crystal, symmetry, system, functional, remark, Seebeck coefficient at 600 K (doping 1e+18 per cm³) [μV/K], Seebeck coefficient at 600 K (doping 1e+19 per cm³) [μV/K], Seebeck coefficient at 600 K (doping 1e+20 per cm³) [μV/K], Seebeck coefficient at 600 K (doping 1e+21 per cm³) [μV/K]
As2 Ba1 F12, #1, free holes, HSE06 + spin-orbit coupling, "The holes are so heavy that they may hop rather than move in bands, which the calculation assumes", 865, 667, 469, 269